Within PBEsol+D3(BJ), tetragonal NaRbS (P4/nmm, no. 129) (+0.5% [001] uniaxial strain) is found to have a strain energy of 0.033 meV atom⁻¹ and a uniaxial stress (+ tensile, − compressive) of 0.148 GPa.